Calculated properties

When an O atom (bonded to 1 In, 1 Ga and 2 Zn; 2.92 Å from the defect) at an O vacancy (charge 0; the missing O was bonded to 3 In and 1 Zn; nearest metals In at 1.5 Å, In at 2.0 Å, In at 2.4 Å, Zn at 2.5 Å and Zn at 3.1 Å) in am-InGaZnO$_{4}$ is calculated with r²SCAN (remark: not checked against measurements; a learned potential made the glass; with the core hole its sign may differ), the initial-state O 1s binding-energy shift (relative to its element's mean in the defect-free film) is 0.44 eV and the initial-state O 1s binding-energy shift (relative to the same atom without the defect) is 0.23 eV.